According to GGA-PBEsol, WC-type vanadium nitride (P$\bar{6}$m2) has a density of states at the Fermi level of 0.139 states/eV per atom. According to GGA-PBEsol, tetragonal Ga$_{4}$Pt$_{4}$YLa (P4mm) (-1% biaxial strain in the (001) plane) (remark: doubtful) has a density of states at the Fermi level of 0.618 states/eV per atom. According to DFT-LDA, rhombohedral TiTa$_{2}$C$_{2}$ (R$\bar{3}$m) has a density of states at the Fermi level of 0.230 states/eV per atom. At the r2SCAN meta-GGA level, TaNbC2 (P-6m2) (remark: doubtful) shows a density of states at the Fermi level of 0.456 states/eV per atom and a mean Fermi velocity of 6.014 10⁵ m/s. At the r2SCAN meta-GGA level, trigonal PbSiGe$_{2}$ (P3m1) (-0.75% biaxial strain in the (0001) plane) shows a density of states at the Fermi level of 0.201 states/eV per atom. At the DFT-LDA level, tetragonal InTiN$_{2}$ (P4/mmm) (on the lattice of HfTiN2) shows a density of states at the Fermi level of 0.369 states/eV per atom, a mean Fermi velocity of 4.817 10⁵ m/s, a shear modulus (Hill average) of 135.9 GPa, a Young's modulus (Hill average) of 355.1 GPa, an elastic constant C11 of 485.9 GPa and an elastic constant C12 of 200.3 GPa. At the r2SCAN meta-GGA level, orthorhombic Hg$_{2}$AgAu (Pmm2) shows a density of states at the Fermi level of 0.315 states/eV per atom and a mean Fermi velocity of 11.91 10⁵ m/s. According to GGA-PBEsol, Bi2TiAlO6 (P4/mmm) has a density of states at the Fermi level of 0.302 states/eV per atom. At the PBE+SOC level, ZrHfCu2 (Pmma) (at 8 GPa) (remark: doubtful: the k-mesh, or the interpolation on it, may be too coarse) shows a density of states at the Fermi level of 0.879 states/eV per atom. At the r2SCAN meta-GGA level, rhombohedral AuTlNAs (R3m) (at 3 GPa) shows a density of states at the Fermi level of 0.524 states/eV per atom and a mean Fermi velocity of 6.203 10⁵ m/s. At the optB88-vdW level, trigonal MoTaCN (P3m1) shows a density of states at the Fermi level of 0.254 states/eV per atom and a mean Fermi velocity of 3.492 10⁵ m/s. At the GGA-PBE level, body-centered cubic aluminum shows a density of states at the Fermi level of 0.421 states/eV per atom, a mean Fermi velocity of 16.46 10⁵ m/s and an energy relative to the fcc structure of 100.7 meV/atom. At the WC level, cubic tantalum nitride shows a density of states at the Fermi level of 0.429 states/eV per atom and a mean Fermi velocity of 9.284 10⁵ m/s. At the PBE+rVV10L level, Mo2AlNi (Pmm2) (at 8 GPa) shows a density of states at the Fermi level of 1.075 states/eV per atom and a mean Fermi velocity of 2.399 10⁵ m/s. According to LAK, orthorhombic CuIrMo$_{2}$ (Pmm2) (at 8 GPa) has a density of states at the Fermi level of 0.621 states/eV per atom and a mean Fermi velocity of 4.454 10⁵ m/s. At the GGA-PBE level, hexagonal InCaAs (P$\bar{6}$2m) (on the lattice of CaAgAs) (remark: doubtful) shows a density of states at the Fermi level of 0.481 states/eV per atom. At the DFT-LDA level, C54 NbSi2 (Fddd) shows a density of states at the Fermi level of 0.331 states/eV per atom. At the MS2 level, hexagonal NbTaN$_{2}$ (P$\bar{6}$m2) (at 12 GPa) (remark: doubtful: the k-mesh, or the interpolation on it, may be too coarse) shows a density of states at the Fermi level of 0.170 states/eV per atom. At the DFT-LDA level, orthorhombic TaTi (Cmmm) shows a density of states at the Fermi level of 1.732 states/eV per atom and a mean Fermi velocity of 3.694 10⁵ m/s. According to revPBE, tetragonal Al$_{2}$PN (P$\bar{4}$m2) (on the lattice of Ga2PN) has a density of states at the Fermi level of 0.070 states/eV per atom. Measurements on Ni3Fe (Pm-3m) find an ordered moment of 2.97 μB (Cu3Au type, for Fe, ordered, neutron diffraction). At the r2SCAN+rVV10 level, awaruite (Ni$_{3}$Fe) shows a density of states at the Fermi level of 0.648 states/eV per atom, a mean Fermi velocity of 3.662 10⁵ m/s, a spin polarisation near the Fermi level of -60.78 % and a largest spin moment on one atom of 3.159 μB. According to GGA-PBE, hexagonal Zn$_{2}$Sc$_{2}$CP$_{2}$ (P$\bar{6}$m2) (-3.6% biaxial strain in the (0001) plane) has a density of states at the Fermi level of 0.186 states/eV per atom, an energy relative to the unstrained cell of 34.56 meV/atom and a mean in-plane stress, positive in tension of -9.529 GPa. At the DFT-LDA level, orthorhombic Nb$_{2}$S$_{5}$ (Cmmm) shows a density of states at the Fermi level of 0.629 states/eV per atom. According to GGA-PBEsol, cubic TiNiPr$_{2}$O$_{6}$ (Fm$\bar{3}$m) (at 12 GPa) has a density of states at the Fermi level of 2.170 states/eV per atom and a largest spin moment on one atom of 2.033 μB.